(010) Ca3Pt4Ga2 surface (space group C2/m, no. 12), film thickness 6.4 Å by r2SCAN meta-GGA => specific surface energy 1.1 J/m2
(11-20) NaLiBe2P2 surface (space group P-3m1, no. 164), film thickness 7.3 Å by PBEsol+D3(BJ) (remark: doubtful: it includes the strain energy of another functional's geometry) => specific surface energy 1.2 J/m2
CeMnSi (space group P4/nmm, no. 129), neutral Mn vacancy (V_Mn), 24 atoms per supercell by DFT (PBEsol) => density of states N(E) averaged over approximately EF ± 0.4 eV 2.262 states/eV per atom
molybdenum(IV) oxide, (110) film, ~10 Å thick, outermost O replaced by Se by rev-vdW-DF2 => density of states N(E) averaged over approximately EF ± 0.2 eV 0.561 states/eV per atom
(100) Ta2Mo9 surface (space group P-1, no. 2), film thickness 15.5 Å by r2SCAN meta-GGA => density of states N(E) averaged over approximately EF ± 0.2 eV 0.720 states/eV per atom
In2TeSe (space group Cm, no. 8), I dopant on a Se site (I_Se), substitution level 1/9 by r2SCAN+D3(BJ) => a-axis lattice constant 12.04 Å, cell parameter along the b axis 4.363 Å, cell parameter along the c axis 4.831 Å, avg. dopant–NN distance (3 neighbors) 3.118 Å, change in average atomic volume -0.199 %
(101) Rb2TeAt6 surface (space group I4/m, no. 87), film thickness 6.7 Å by r2SCAN+SOC (remark: doubtful: it includes the strain energy of another functional's geometry) => specific surface energy 0.1 J/m2
LaMo2Si2C (space group P4/mmm, no. 123), N dopant on a C site (N_C), N doping level: 25% by PBEsol+DMFT => largest persistent d-electron local moment in the paramagnet 0.184 μ_B, largest instantaneous d-shell magnetic moment 1.742 μ_B
Au4In3SnSb4 (space group Cm, no. 8), neutral In vacancy (V_In) (next to 4 Au, 3 Sb and 3 Sn), 36-atom cell, μi = μi(pure element) by HSE06 hybrid DFT (remark: doubtful: it includes the strain energy of another functional's geometry) => defect formation enthalpy ΔHf 0.3 eV
(001) Na2AgCl3 surface (space group Immm, no. 71), film thickness 11.7 Å by HSEsol => calculated bandgap energy 3.9 eV
ZnIn2GeN4 (space group I-42m), (100) surface, 4.8 Å film by PET-OMAD-S (machine-learned potential) => specific surface energy 2.4 J/m2
Mn3CoIr2Si6 (space group C2/m, no. 12) by BEEF-vdW => density of states N(E) averaged over approximately EF ± 0.4 eV 0.388 states/eV per atom, mixing enthalpy with respect to P4/mmm MnCoSi2 and P4/mmm MnIrSi2 9.779 meV per atom
(001) Fe2Co3Pt4 surface (space group C2/m, no. 12), film thickness 7.5 Å by r2SCAN meta-GGA => specific surface energy 2.2 J/m2
1T-niobium(IV) sulfide (space group P-3m1, no. 164) by GFN1-xTB (tight binding) => density of states N(E) averaged over approximately EF ± 0.4 eV 0.930 states/eV per atom
ditungsten trinitride, S dopant on a N site (S_N) (3-fold site) in a sheet, substitution level 1/21 by DFT-LDA => density of states N(E) averaged over approximately EF ± 0.4 eV 0.348 states/eV per atom
BaYB12 (space group Fm-3m, no. 225), K dopant on a Ba site (K_Ba), substitution level 1/4 by DFT-LDA (remark: doubtful: it includes the strain energy of another functional's geometry) => substitution energy 1.6 eV
(10-11) HfNi6Si6 surface (space group P6/mmm, no. 191), film thickness 7.4 Å by r2SCAN meta-GGA => mean nearest-neighbor separation 2.336 Å, z_max − z_min of the slab's atomic positions 5.902 Å, smallest interatomic separation 2.252 Å
RaMnTeO6 (space group P312, no. 149) by r2SCAN meta-GGA => calculated widest DOS gap near the Fermi level EF 2.176 eV, calculated energy of the lowest unoccupied state relative to the highest occupied state 2.176 eV
(010) La3GaSi surface (space group P21/m, no. 11), film thickness 9.7 Å by r2SCAN meta-GGA => WF 3.2 eV
TaW2SnS8 (space group Cm, no. 8), sheet, 2 monolayers by optB86b-vdW => WF 6.0 eV
Co7Cu (space group Fm-3m), neutral Cu vacancy, 32-atom cell by r2SCAN meta-GGA (remark: doubtful) => net spin magnetic moment per cell 52.21 μ_B
Sr2Ag (space group C2/m, no. 12) by r2SCAN+SOC => density of states N(E) averaged over approximately EF ± 0.4 eV 0.802 states/eV per atom
yttrium hexaboride (space group Pm-3m, no. 221), Re dopant on an Y site (Re_Y), substitution level 1/8 by vdW-DF3-opt2 => density of states N(E) averaged over approximately EF ± 0.4 eV 0.132 states/eV per atom
(100) Y2GaSi2 surface (space group Immm, no. 71), film thickness 4.0 Å by HSE06 hybrid DFT => WF 3.3 eV
Cr2NiB2 (space group P4/mbm, no. 127), C dopant on a B site (C_B), substitution level 1/16 by r2SCAN meta-GGA => substitution energy 1.4 eV
Ca2CoNiO2 (space group I-42m, no. 121) by MACE-MPA-0 (machine-learned potential) => atomic volume 16 Å³ per atom
Ni5In (space group Cmmm), (100) surface, 7.3 Å film by HSE06 hybrid DFT (remark: doubtful: it includes the strain energy of another functional's geometry) => specific surface energy 1.3 J/m2
(100) TiAu4 surface (space group I4/m, no. 87), film thickness 6.5 Å by r2SCAN+SOC => calculated bandgap energy 0.0 eV
SnSi7Ge8 (space group P3m1, no. 156) by SevenNet-0 (machine-learned potential) => GH 29.69 GPa, E_Hill 78.39 GPa, single-crystal elastic constant C11 109.4 GPa, single-crystal elastic constant C12 52.34 GPa, single-crystal elastic constant C13 50.09 GPa, single-crystal elastic constant C33 131.9 GPa
chromic iodide (space group P-31m, no. 162), neutral I vacancy (V_I), 24 atoms per supercell by r2SCAN+D3(BJ) => net spin magnetic moment per cell 19 μ_B, highest spin magnetic moment among all atomic sites 3.496 μ_B
WMoSiGe3 (space group Cm), neutral W vacancy, 36-atom cell by r2SCAN+SOC => density of states N(E) averaged over approximately EF ± 0.4 eV 0.171 states/eV per atom
YTi2Rh2 (space group I4/mmm), neutral Rh vacancy, 25-atom cell by HSE06 hybrid DFT => density of states N(E) averaged over approximately EF ± 0.4 eV 0.793 states/eV per atom